First-principles data

Q: What does ωB97M-V//r2SCAN+rVV10 give for the reaction Pb* + PMe3(g) → Pb(PMe3)* at a top Pb atom (originally bonded to 7 F) on β-PbF2(111) (1.35 nm² cell) (remark: not checked against measurements)?
A: The reaction energy of the ligand's uptake is -0.62 eV.

Task: estimate the ωB97M-V//r2SCAN+rVV10 result for the reaction Si* + F* + Hacnac(g) → Si(acnac)* + HF(g) (acnac = 4-iminopent-2-en-2-olate) at a top Si atom (originally bonded to 3 N and 1 F) on β-Si3N4(0001) slab whose surface carries 6.0 F atoms and 6.0 NH species per nm² (A = 1.50 nm² per surface cell) (remark: not checked against measurements).
Answer: reaction energy of the ligand's uptake 0.59 eV

Q: What does rev-vdW-DF2//r2SCAN+rVV10 give for the reaction Hf* + F* + SiH4(g) → HfH* + SiH3F(g) at a top Hf atom (originally bonded to 6 F) on (-111) HfF4 (A = 1.78 nm² per surface cell) (remark: not checked against measurements)?
A: The reaction energy of the ligand's uptake is 0.84 eV.

Task: estimate the RPBE//r2SCAN+rVV10 result for the reaction La(CH3COO)2* + CH3COOH(g) → La(CH3COO)3* + H* (on O) at a top La atom (originally bonded to 6 O) on unfunctionalized hexagonal La2O3(0001) (A = 1.20 nm² per surface cell) (remark: not checked against measurements; a state may be metastable).
Answer: reaction energy of the ligand's uptake -1.20 eV

Task: estimate the HSE06-D3(BJ)//r2SCAN+rVV10 result for the reaction NiH* + F* + H2(g) → NiH2* + HF(g) at a top Ni atom (originally bonded to 5 F) on (110) NiF2 (A = 1.20 nm² per surface cell) (remark: not checked against measurements).
Answer: reaction energy of the ligand's uptake 1.10 eV

Task: estimate the r2SCAN+rVV10 result for the reaction Zr(CF3COO)2* + F* + CF3COOH(g) → Zr(CF3COO)3* + HF(g) at a top Zr atom (originally bonded to 6 F; already out on the surface, 6.4 Å from its lattice site) on fluorine-terminated m-ZrO2(-111) with a F surface density of 18.0 nm⁻² (1.33 nm² supercell with the surface rebuilt) (remark: not checked against measurements; includes a rearrangement of the surface; the surface has many rebuilt forms, and lower ones may exist; the surface is metastable, as it has a lower form).
Answer: reaction energy of the ligand's uptake -0.23 eV

Task: estimate the RPBE//r2SCAN+rVV10 result for the reaction Ga(CF3COO)* + Cl* + CF3COOH(g) → Ga(CF3COO)2* + HCl(g) at a top Ga atom (originally bonded to 3 N and 2 Cl) on GaN(0001):Cl (3 Cl per 4 top Ga) (A = 1.05 nm² per surface cell) (remark: not checked against measurements; a state may be metastable; the polar slab has an unscreened field).
Answer: reaction energy of the ligand's uptake 2.85 eV

Task: estimate the rev-vdW-DF2//r2SCAN+rVV10 result for the reaction Al* + F* + Zn(C2H5)2(g) → Al(C2H5)* + ZnF(C2H5)(g) at a top Al atom (originally bonded to 6 F) on α-AlF3(01-12) at the hexacoordinated surface site (A = 1.92 nm² per surface cell) (remark: not checked against measurements).
Answer: reaction energy of the ligand's uptake 0.78 eV

Task: estimate the HSE06-D3(BJ)//r2SCAN+rVV10 result for the reaction Hf* + dmpe(g) → Hf(dmpe)* (dmpe = 1,2-bis(dimethylphosphino)ethane) at a top Hf atom (originally bonded to 4 O and 3 Cl) on chlorinated monoclinic HfO2(-111) surface at a Cl coverage of 9.2 nm⁻² (A = 1.31 nm² per surface cell) (remark: not checked against measurements; includes the strain of a crowded layer; may include a rearrangement of the surface).
Answer: reaction energy of the ligand's uptake -2.30 eV

Task: estimate the ωB97M-V//r2SCAN+rVV10 result for the reaction In(acnac)2* + F* + Hacnac(g) → In(acnac)3* + HF(g) (acnac = 4-iminopent-2-en-2-olate) at a top In atom (originally bonded to 6 F) on (01-12) InF3 (A = 1.17 nm² per surface cell) (remark: not checked against measurements; a state may be metastable; crowded by its periodic images).
Answer: reaction energy of the ligand's uptake 0.46 eV

Q: What does HSE06-D3(BJ)//r2SCAN+rVV10 give for the reaction YCl2* + F* + SiCl4(g) → YCl3* + SiFCl3(g) at the added Y atom (originally bonded to 6 F) on YF3(010) carrying one additional YF3 formula unit (A = 1.66 nm² per surface cell) (remark: not checked against measurements; a state may be metastable)?
A: The reaction energy of the ligand's uptake is -0.29 eV.

Task: estimate the r2SCAN+rVV10 result for the reaction YI2* + F* + SiI4(g) → YI3* + SiFI3(g) at a top Y atom (originally bonded to 3 O and 3 F) on fluorinated (111) facet of bixbyite Y2O3 carrying 3.1 F per square nanometre (A = 1.94 nm² per surface cell) (remark: not checked against measurements; a state may be metastable).
Answer: reaction energy of the ligand's uptake -0.20 eV

Q: What does RPBE//r2SCAN+rVV10 give for the reaction Sr(OiPr)* + F* + iPrOH(g) → Sr(OiPr)2* + HF(g) at a top Sr atom (originally bonded to 7 F) on (111) SrF2 (A = 1.29 nm² per surface cell) (remark: not checked against measurements)?
A: The reaction energy of the ligand's uptake is 1.20 eV.

Q: What does HSE06-D3(BJ)//r2SCAN+rVV10 give for the reaction Ga(CF3COO)* + F* + CF3COOH(g) → Ga(CF3COO)2* + HF(g) at a top Ga atom (originally bonded to 5 F) on 5-coordinated surface site of GaF3 (01-12) (A = 2.01 nm² per surface cell) (remark: not checked against measurements; a state may be metastable)?
A: The reaction energy of the ligand's uptake is 0.11 eV.

Q: What does RPBE//r2SCAN+rVV10 give for the reaction Hf(C2H5)2* + F* + C2H6(g) → Hf(C2H5)3* + HF(g) at a top Hf atom (originally bonded to 6 F) on HfF4(-111) (1.78 nm² cell) (remark: not checked against measurements)?
A: The reaction energy of the ligand's uptake is 3.11 eV.

Task: estimate the ωB97M-V//r2SCAN+rVV10 result for the reaction CaI* + F* + HI(g) → CaI2* + HF(g) at a top Ca atom (originally bonded to 7 F) on (111) CaF2 (A = 1.52 nm² per surface cell) (remark: not checked against measurements; a state may be metastable).
Answer: reaction energy of the ligand's uptake -0.03 eV

Q: What does RPBE//r2SCAN+rVV10 give for the reaction CoCl2(CO)* + CO(g) → CoCl2(CO)2* at a top Co atom (originally bonded to 5 O) on bare CoO(100) (1.42 nm² cell) (remark: not checked against measurements; a state is an ion pair, not a neutral adsorbed molecule; a state may be metastable; another spin state is close in energy; its electronic state is in doubt)?
A: The reaction energy of the ligand's uptake is -0.76 eV.

Q: What does ωB97M-V//r2SCAN+rVV10 give for the reaction FeCl* + F* + HCl(g) → FeCl2* + HF(g) at a top Fe atom (originally bonded to 5 F) on 5-coordinated surface site of FeF3 (01-12) (A = 1.33 nm² per surface cell) (remark: not checked against measurements; a state may be metastable)?
A: The reaction energy of the ligand's uptake is 0.17 eV.

Q: What does rev-vdW-DF2//r2SCAN+rVV10 give for the reaction Al(NMe2)* + F* + Ga(NMe2)3(g) → Al(NMe2)2* + GaF(NMe2)2(g) at a top Al atom (originally bonded to 3 F and 3 O) on α-Al2O3(0001) slab with a fluorinated surface holding 10.2 F per nm² (1.37 nm² supercell with the surface rebuilt) (remark: not checked against measurements; the surface has many rebuilt forms, and lower ones may exist)?
A: The reaction energy of the ligand's uptake is -0.44 eV.

Q: What does HSE06-D3(BJ)//r2SCAN+rVV10 give for the reaction Zr* + CH3CN(g) → Zr(CH3CN)* at the added Zr atom (originally bonded to 6 F) on β-ZrF4(100) with one added ZrF4 unit (1.54 nm² cell) (remark: not checked against measurements)?
A: The reaction energy of the ligand's uptake is -1.49 eV.

Task: estimate the RPBE//r2SCAN+rVV10 result for the reaction Sn(OCH3)2* + F* + CH3OH(g) → Sn(OCH3)3* + HF(g) at a top Sn atom (originally bonded to 5 O and 1 F) on fluorinated rutile SnO2(110), with 9.3 F per nm² (1.29 nm² cell) (remark: not checked against measurements; a state may be metastable; sensitive to the slab's thickness; the last uptake includes an O atom's return to its site).
Answer: reaction energy of the ligand's uptake 0.25 eV

Task: estimate the ωB97M-V//r2SCAN+rVV10 result for the reaction In* + F* + CH3COOH(g) → In(CH3COO)* + HF(g) at a top In atom (originally bonded to 3 O and 3 F) on fluorinated (111) facet of bixbyite In2O3 carrying 3.4 F per square nanometre (A = 1.78 nm² per surface cell) (remark: not checked against measurements; a state may be metastable).
Answer: reaction energy of the ligand's uptake -0.25 eV

Q: What does HSE06-D3(BJ)//r2SCAN+rVV10 give for the reaction Zn(Me2amd)* + F* + H(Me2amd)(g) → Zn(Me2amd)2* + HF(g) (Me2amd = N,N'-dimethylacetamidinate) at the added Zn atom (originally bonded to 5 F) on ZnF2(110) with one added ZnF2 unit (1.65 nm² cell) (remark: not checked against measurements)?
A: The reaction energy of the ligand's uptake is -0.40 eV.

Task: estimate the r2SCAN+rVV10 result for the reaction Mg* + F* + Hdmae(g) → Mg(dmae)* + HF(g) (dmae = 2-dimethylaminoethoxide) at a top Mg atom (originally bonded to 5 F) on (110) MgF2 (A = 1.58 nm² per surface cell) (remark: not checked against measurements).
Answer: reaction energy of the ligand's uptake -0.54 eV